{"compound": "ULu2O6", "space_group": "P2/c, No. 13", "method": "HSE06", "calculated Eg (direct) [eV]": 2.93}
{"compound": "CdHgTe2", "space_group": "R3m, No. 160", "method": "HSE06+D3", "calculated Eg (direct) [eV]": 0.69, "crystal density [g cm⁻³]": 7.05}